First-principles data

compound	symmetry	case	method	remark	calculated energy gap [eV]	experiment
MgHg2STe2	Cm	pressure: 1 GPa	HSE06	-	0.89	-
Ga2AlN2Sb	Imm2	-	HSE06	-	0.00	-
NbHfPt2Se8	C2/m	in the NbHfPt2S8 lattice	rVV10	-	0.00	-
Y2Co2O5	P42/m	-	PBEsol+DMFT	-	0.00	-
Ga2AlB2As5	Cm	(010) plane strained biaxially by +0.5%	LDA	-	0.55	-
BaMgAg2V2O8	P-3	-1.6% uniaxial deformation along [0001]	r2SCAN	-	3.21	-
ordered W0.75Mo0.25O3	Pmmm	-	PBEsol	-	0.34	-
SrMg6Al2	P4/mmm	+1.5% (001) biaxial strain, out-of-plane dimension fixed	PBEsol	-	0.00	-
hexagonal WC	P-6m2	-	GW (G₀W₀@PBE)	-	0.00	band gap 0 eV (a metal, no gap)
cubic CaF2	-	(110) plane strained biaxially by +1.5%	PBEsol	-	7.12	unstrained CaF2 (Fm-3m): band gap 12.0 eV (298 K)
C8H10N2O6	P1	-	M11	-	9.77	-
VW3	Immm	-	AM05	-	0.00	-
Hf5Ni4Ge	P4/mmm	-	HSE06	-	0.00	-
CrNi6P	P4/mmm	-	MVS	-	0.00	-
Zn2Sn2BiAsSb2	P1	-	HSE06	doubtful	0.24	-
Sr4Hf3O10	I4/mmm	-	PBE0	-	5.99	-